DFT results

We ran DFT (LDA) on Hf$_3$ZrTiN$_5$ [Imm2] ([010]–[100] shear strain: +6.75%) and found that its N(E) within ~0.2 eV of E$_F$ is 0.342 states/eV per atom.